formula & space group & system & method & remark & result \\
\hline
Mg15Bi & P-6m2 & - & r²SCAN & - & density of states within about 0.4 eV of the Fermi level 0.405 states/eV per atom \\
MnCoSb & Fm-3m & Ge substituting for Sb (site 1 of 2), 1 in 8 & MVS & - & density of states within about 0.4 eV of the Fermi level 0.439 states/eV per atom; spin polarisation near the Fermi level 16.12 %; net spin moment of the cell 31.57 μB; largest spin moment on one atom 3.797 μB \\
ZrTiV$_2$N$_4$ & R$\bar{3}$m & P at the N position (next to 3 Ti and 3 Zr), 12.5% P & optB88-vdW & - & density of states within about 0.4 eV of the Fermi level 0.652 states/eV per atom \\
MgPd$_3$In$_3$ & R$\bar{3}$m & Ag at the In position, 1 in 12 & HSE06 & - & density of states within about 0.4 eV of the Fermi level 0.321 states/eV per atom \\
LaNiO2 & P4/mmm & Hf substituting for Ni, 1 in 8 & PBEsol & doubtful & density of states within about 0.4 eV of the Fermi level 0.199 states/eV per atom; spin polarisation near the Fermi level -22.42 %; net spin moment of the cell 1.044 μB; largest spin moment on one atom 0.727 μB \\
ZrFe6P4 & P-6m2 & - & LDA & - & density of states within about 0.4 eV of the Fermi level 0.756 states/eV per atom \\
NbMo$_{11}$Al$_4$ & Amm2 & Ga at the Al position (next to 11 Mo and 1 Nb), 1 in 8 & HSE06 & - & density of states within about 0.4 eV of the Fermi level 0.319 states/eV per atom \\
Ni$_2$Ge & P6$_3$/mmc & Fe at the Ge position, 1 in 12 & r²SCAN & - & density of states within about 0.4 eV of the Fermi level 0.567 states/eV per atom; spin polarisation near the Fermi level -10.23 %; net spin moment of the cell 5.407 μB; largest spin moment on one atom 3.327 μB \\
phi-AgIn$_2$ & - & - & r2SCAN+SOC & - & density of states within about 0.4 eV of the Fermi level 0.379 states/eV per atom \\
Y$_4$As$_3$Sb & Cmmm & neutral missing Y atom (next to 4 As and 2 Sb), 32-atom cell & r2SCAN+SOC & - & density of states within about 0.4 eV of the Fermi level 0.265 states/eV per atom \\
YCuMnTe$_3$ & Cmcm & Ga at the Mn position, 1 in 6 & r²SCAN & - & density of states within about 0.4 eV of the Fermi level 0.212 states/eV per atom; spin polarisation near the Fermi level 54.26 %; net spin moment of the cell 24.12 μB; largest spin moment on one atom 4.379 μB \\
TaSe$_3$ & P2$_1$/m & Y at the Ta position (site 2 of 2), 1 in 8 & r2SCAN+rVV10 & - & density of states within about 0.4 eV of the Fermi level 0.156 states/eV per atom \\
B2 PdAl & Pm-3m & Mo substituting for Pd, 1 in 16 & r²SCAN & - & density of states within about 0.4 eV of the Fermi level 0.343 states/eV per atom \\
KBa$_3$Nb$_4$O$_{12}$ & P4/mmm & N at the O position (site 3 of 3), 1 in 24 & HSE06 & - & density of states within about 0.4 eV of the Fermi level 0.178 states/eV per atom \\
Sc$_3$S$_4$ & P$\bar{1}$ & O at the S position (5-fold site), 1 in 16 & r²SCAN & - & density of states within about 0.4 eV of the Fermi level 0.303 states/eV per atom \\
Ca$_6$Zn$_5$Ga & Cmmm & - & HISS & - & density of states within about 0.4 eV of the Fermi level 0.473 states/eV per atom \\